Computed values

PBE0+SOC predicts that Ga2Cu2Se2TeS (C2) has a transverse speed of sound in a polycrystal of 2.419 km/s and an elastic Debye temperature of 284.5 K.
PBEsol predicts that VSiO2 (R-3m) (remark: without LO-TO splitting) has a highest zone-center phonon frequency of 648 cm-1.